First-principles data

## hydroxylated (101) face of α-cristobalite (SiO₂) bearing 4.9 Q³ silanols per nm², etch step (*O)SiCl3 + HCl(g) → *OH + SiCl4(g) (HCl breaking the last Si-O back bond; once the site has reacted with 2 HCl), 1.63 nm² supercell
transition-state theory on HSE06-D3(BJ)//r2SCAN+rVV10 results
remark: r2SCAN+rVV10 missed its lab check on barriers
log10 of the reaction rate per free site in s⁻¹ from the gas phase at 1 Torr and 25 °C: -22.6
log10 of the reaction rate per free site in s⁻¹ from the gas phase at 1 Torr and 250 °C: -12.0
log10 of the reaction rate per free site in s⁻¹ from the gas phase at 1 Torr and 600 °C: -6.3
log₁₀ of the surface reaction rate constant k (s⁻¹) from the adsorbed state at 25 °C: -20.7
log₁₀ of the surface reaction rate constant k (s⁻¹) from the adsorbed state at 250 °C: -6.8
log₁₀ of the surface reaction rate constant k (s⁻¹) from the adsorbed state at 600 °C: 0.6

## Ge [Fd-3m], ordered alloy with As on 1 of 16 Ge sites, neutral Ge15As cell of symmetry F-43m
DFT (PBEsol) results
mean a-axis lattice parameter in terms of the host cell: 5.701 angstrom

## vacuum-separated HfO₂ (001) slab containing 6 cation planes and constructed from the antipolar orthorhombic structure (space group Pbca), 10.0 × 5.2 × 5.0 Å cell setting, -3% equibiaxial strain, adsorbate-free
r2SCAN on r2SCAN+rVV10 geometries results
remark: not checked against measurements; it may have no barrier to the lower form; only metastable
surface energy (mean of both faces, relative to the equally strained crystal): 1.97 J/m^2
total energy minus that of the strain-free bulk P21/c structure: 660.1 meV per cation
absolute value of the vacuum-level discontinuity across the film: 0.00 eV

## bond-breaking step MoOCl₃* → MoOCl₂* + Cl* on hydrogen-precovered molybdenum (110), 10.7 H nm⁻², 1.12 nm² surface supercell
harmonic transition-state theory on rev-vdW-DF2 results
remark: this method missed its lab check on clean surfaces' barriers; the barrier may be too low, as DFT didn't follow the whole path; may be too fast, as any rise to the separated fragments isn't counted
log10 of the reactive sticking coefficient at 300 °C, neglecting site blocking by the layer: 0.0

## acid attack by aqueous H₃O⁺ on the silicon nitride model cluster Si(NHSiH₃)₂(OH)-NHSiH₃ with hydrolysis of its Si–N bond, plus 3 explicit H2O, etchant conc. 1 M, proceeding associatively on a path other than the lowest found
PBE0-D3(BJ)/SMD//B3LYP-D4 results
remark: this method missed its lab check; ωB97M-V's Si-N barriers are far below those from measured etch rates
largest free energy barrier at 25 °C measured from the reactants or any preceding minimum: 56.2 kJ/mol

## a-HfO₂-coated a-SiO₂, Si atom (bonded to 1 H at 1.45 Å and 3 O at 1.63 to 1.64 Å; bonded to the added H; 0.2 Å into the amorphous SiO2 from the interface) at interstitial H (charge -1; 0.4 Å into the amorphous SiO2 from the interface) in a stack
HSE06 hybrid DFT results
remark: one small model of the interface; includes a wider rearrangement of the stack
IAO partial charge on Si in the ground state: 1.50 e

## alpha-Al₂O₃, (Oᵢ + Si_Al) complex, charge 0, spin 1/2, about C1 symmetry, nucleus: Al with 7 O at 1.87 to 2.15 Å, 1.87 Å from the atom with the most spin
PBEsol on HSE06 geometries results
remark: this charge is never the stable one
²⁷Al nuclear quadrupole coupling constant (NQCC): 2.15 MHz
Voronoi atomic spin population ρ: -0.004 electrons

## amorphous In-Ga-Zn oxide (In:Ga:Zn = 3:1:1), O atom (bonded to 3 In and 1 Zn at 2.00 to 2.28 Å), defect-free, quenched sample 5
LAK on r2SCAN geometries results
remark: such values missed their lab check; a learned potential made the glass
¹⁷O C_Q: -1.29 MHz

## Mg at the Σ11 (113)[11̄0] symmetric tilt grain boundary in fcc Rh, replacing Rh, 1.19 solute atoms per nm²
r2SCAN meta-GGA results
minimum Mg-Rh internuclear distance: 2.72 angstrom
net Bader charge of the Mg solute atom: 1.61 e
grain boundary expansion relative to the clean boundary, measured along the boundary normal: 0.01 angstrom

## cubic W [Im3̄m, #229], step running along [011̄] that results from misorientation towards (111) on the (211) surface, vicinal model: unreconstructed (855), single-height steps, terrace width = 11.8 Å
DFT (PBEsol) results
relaxation-induced lowering of the step energy E_step per repeat unit along the edge: 154 meV
additional missing neighbours per period along the step compared with the terraces (within 3.28 Å): 1.33
unit cell length along the step edge: 4.46 angstrom
height difference between adjacent terraces: 1.29 angstrom

## freestanding monolayer h-BN, one impact of a neutral 35 eV Ar atom, incident along the normal, aimed at a point 0.1 Å from the middle of the widest gap between the top atoms, on a line that passes 1.35 Å from N at the top and 1.38 Å from B at the top, slab at 0 K, depths below the host's highest atom, negative above it
r2SCAN molecular dynamics results
remark: one trajectory, not a mean
potential energy change ΔV at 66.9 fs along the trajectory: 16.14 eV
potential energy change ΔV at 92.5 fs along the trajectory: 16.50 eV
potential energy change ΔV at 114.2 fs along the trajectory: 16.52 eV
potential energy change ΔV at 154.6 fs along the trajectory: 14.61 eV

## O/4H-SiC(112̄0) at 0.9 O per nm², starting from the bare surface, removal of one surface atom as SiO(g), surface unit cell of 1.07 nm²
RPBE//r2SCAN+rVV10 results
remark: not checked against measurements; a rebuilt layer, which a real surface needn't reach; an upper bound; this coverage is unstable against its neighbours, or a lower structure was missed
removal energy at the easiest site found, with any ligands taken from the surface: 3.87 eV

## substrate-free (112̄0) slab of 12 cation planes cut from hexagonal La₂O₃ (space group P-3m1), clean slab, indexed to a 3.9 × 3.9 × 6.1 Å bulk cell
r2SCAN+rVV10 results
remark: not checked against measurements
surface energy (mean of both faces): 1.31 J/m^2
ΔE vs. bulk hexagonal (P-3m1): 282.7 meV per cation
absolute value of the vacuum-level discontinuity across the film: 0.00 eV

## SiBr₃CH₃* → SiBr₂CH₃* + Br* on the Mo/Si-terminated (110) surface of tetragonal MoSi₂
RPBE//rev-vdW-DF2 results
remark: further bonds break past the saddle
activation barrier relative to the adsorbed reactant: 0.40 eV
apparent activation energy relative to the gas-phase reactant: -0.33 eV

## Rh interstitial in a-Zr₂Al₂O₇, charge state q = -1, lowest-energy site per supercell, averaged over supercells
r2SCAN meta-GGA results
remark: this method missed its lab check; a learned potential made the glass
dNN of Rh: 2.04 angstrom

## single Mg adatom on the Ag(111) surface
RPBE results
remark: the same calculation in r2SCAN+rVV10 missed its lab check on barriers
Ed (hopping, easiest direction): 0.032 eV

## hydroxyl-covered anatase TiO₂(001) with a terminal OH density of 4.7 × 10¹⁴ cm⁻², surface Ti atom (bonded to 5 O, and to S of the adsorbate; 1.6 Å below the adsorbate-free surface's top heavy atom) beside intact adsorbed HexSH, surface coverage 0.78 nm⁻²
r2SCAN+rVV10 results
remark: the real surface's full reconstruction is left out
smallest bonded Ti–O distance: 1.83 angstrom
max. Ti-O bond distance: 1.98 angstrom
Ti–S(ads) bond length: 2.74 angstrom

## post-abstraction complex for VOCl₃ + CH₃ → VOCl₂ + CH₃Cl (gas phase), calculated as a doublet
PW6B95-D3(BJ)//ωB97X-D3(BJ) results
remark: not checked against measurements
ΔH(298 K) relative to separated reactants: -131.5 kJ/mol

## reaction Pt(CH3)2(CO)2* → Pt(CH3)2(CO)* + CO* on Si-terminated PtSi(011) (axes b < a < c) precovered with 2.5 H per nm², 1.58 nm² surface supercell
optB88-vdW//rev-vdW-DF2 results
remark: the same calculation in rev-vdW-DF2 missed its lab check on clean surfaces' barriers; only an estimate, as no saddle converged
apparent activation energy relative to the gas-phase reactant: -0.93 eV
TS energy shift, covered minus clean surface, gas-referenced: -0.11 eV

## HCl adsorbed on Al-terminated Ni2Al3(10-11)
optB88-vdW//rev-vdW-DF2 results
remark: the same calculation in rev-vdW-DF2 missed its lab check on binding energies; some starts fell apart, so it may be short-lived
G_ads (harmonic), 10 Pa, 200 °C: 0.65 eV
G_ads (harmonic), 10 Pa, 300 °C: 0.84 eV
G_ads (harmonic), 10 Pa, 400 °C: 1.03 eV

## a-In–Ga–Zn–O with cation ratio In:Ga:Zn = 2:1:3, O atom (bonded to 4 In; 4.00 Å from the defect) at an O vacancy (charge 0; the missing O was bonded to 3 In and 1 Zn; nearest metals In at 1.9 Å, Zn at 2.3 Å, In at 2.4 Å, In at 2.5 Å and Zn at 2.8 Å)
r2SCAN meta-GGA results
remark: not checked against measurements; a learned potential made the glass; it may ionize in a larger cell; with the core hole its sign may differ
initial-state O 1s binding energy relative to the average for oxygen in the defect-free film: -0.11 eV
initial-state contribution to the O 1s binding energy shift, referenced to the same atom with no defect present: -0.17 eV

## aqueous-phase reaction [Pd(C₂H₇NO)(H₂O)₂]²⁺ + C₂H₇NO → [Pd(C₂H₇NO)₂]²⁺ + 2 H₂O, ligand, in any protonation state: ethanolamine
ωB97M-V/C-PCM//B3LYP-D4 with no outer waters results
remark: the same calculation in ωB97M-V/SMD missed its lab check
log₁₀ K_bind (25 °C): 17.1

## InGaZnO₄ (R3m) containing 1.4×10²¹ cm⁻³ of Sb_Ga defects (11.1% of Ga sites), crystalline, separate Ga and Zn layers, periodic dopants (q = 0, site sym. m), undoped r2SCAN cell, w/o SOC
HSE06 on r2SCAN geometries results
remark: not checked against measurements; another form is close in energy, and other methods may prefer it
doped-to-undoped conduction band velocity ratio at the filling level for one electron per dopant, corrected for supercell band folding: 0.92
fraction of spectral weight remaining in the unfolded conduction band at the one-electron-per-dopant filling level: 74 %
fraction of conduction-band weight on antimony at the level one electron per dopant would fill to: 5.3 %
host CB weight on the substitution site before doping (at EF for one electron per dopant): 1.8 %

## a-In–Ga–Zn–O with cation ratio In:Ga:Zn = 3:2:1, In atom (bonded to 6 O at 2.11 to 2.52 Å), defect-free quenched configuration #3
LAK on r2SCAN geometries results
remark: such values missed their lab check, which had only other elements; a learned potential made the glass
¹¹⁵In NMR quadrupolar coupling parameter C_Q: 194 MHz

## the reaction Al(CH3CH(CH2)CH3)2Cl* → Al(CH3CH(CH2)CH3)2* + Cl* on Al-terminated D023-ZrAl3(110)
optB88-vdW//rev-vdW-DF2 results
remark: the same calculation in rev-vdW-DF2 missed its lab check
activation barrier relative to the adsorbed reactant: 0.13 eV
apparent activation energy relative to the gas-phase reactant: -1.54 eV

## monoclinic ZrO₂, (v_O + Nb_Zr) complex, charge 0, spin 1/2, on the O site with 4 Zr at a mean 2.21 Å, about C1 symmetry, nucleus: Zr with 7 O at 2.05 to 2.28 Å, 3.41 Å from the atom with the most spin
DD-PBE0 on HSE06 geometries results
remark: hardly checked against measurements for such a metal; the isotropic part is numerically unsure by about 3 MHz; the isotropic part lacks core polarization
isotropic ⁹¹Zr HFCC: -8.16 MHz

## perovskite BaTiO3, (001) film clamped to the lattice of LaNiO3, space group P4mm
r2SCAN+rVV10 results
remark: not checked against measurements
ECN of Ti: 4.9
maximum Ti displacement from the ideal position: 0.34 angstrom
maximum O displacement from the ideal position: 0.08 angstrom

## hexagonal B2 Ta1 [P6/mmm, #191], interstitial oxygen diffusion, along [001], the slowest diffusion direction
RPBE + harmonic transition-state theory on rescaled r2SCAN geometries and vibrations results
remark: not checked against measurements; the real crystal is probably full of vacancies, unlike this ideal one; a lower path may have been missed; most of the impurity would be trapped at vacancies, so a measured diffusivity would be lower
common logarithm of the diffusion constant in m² s⁻¹ at 100 °C: -22.7
common logarithm of the diffusion constant in m² s⁻¹ at 400 °C: -15.3
common logarithm of the diffusion constant in m² s⁻¹ at 800 °C: -11.9
diffusion activation energy Q (from the slope of the Arrhenius plot at 400 °C): 1.23 eV
log10 of the diffusion pre-exponential factor D0 (m²/s) at 400 °C: -6.1

## 4-layer GaS with AbbA CaaC AccA CaaC stacking, site order: bottom to top, uppercase = anion
DFT-LDA results
remark: not checked against measurements
fixed lattice constant (a = a_monolayer): 3.532 angstrom
electrostatic potential step Δφ across the slab (vacuum above minus below): 23.2 mV
vertical electric polarisation P_2D (upwards taken as positive): 0.205 pC/m

## clean In₂O₃(111) slab with the bixbyite structure, ligand transfer O* + SiF4 → O-SiF3* + F*, which hands F to a top In atom (originally bonded to 5 O), surface unit cell of 1.78 nm²
r2SCAN+rVV10 results
remark: the saddle covers only a later part of the step
ΔE_ZPE for the barrier measured from the adsorbed state: -0.02 eV
zero-point energy correction to the transition-state energy, relative to the separated reactants: 0.01 eV

## a-Hf₂Si₂O₅N₂, one Ar atom, energetically preferred site in one glass model, centered 2.55 Å from the nearest atom of the unperturbed network, closest approach Ar–O at 2.77 Å, guest at rest
r2SCAN+rVV10 results
remark: a learned potential made the glass
highest harmonic normal-mode frequency of the gas species with the glass network fixed: 240 cm⁻¹
2nd highest harmonic frequency of the guest (host atoms fixed): 150 cm⁻¹
3rd highest harmonic normal-mode frequency of the gas species with the glass network fixed: 140 cm⁻¹

## amorphous ternary oxide containing indium and gallium in a mole ratio of 1 to 2, O atom (bonded to 3 Ga; to 1 In and 3 Ga without the defect; 2.57 Å from the defect) at interstitial H (charge -1; as H on metal; nearest metals Ga at 1.6 Å, In at 2.1 Å, Ga at 2.8 Å, Ga at 2.8 Å and Ga at 2.8 Å)
r2SCAN meta-GGA results
remark: such values missed their lab check; a learned potential made the glass; usually not the lowest form at this charge
¹⁷O C_Q: 4.10 MHz
EFG tensor asymmetry: 0.41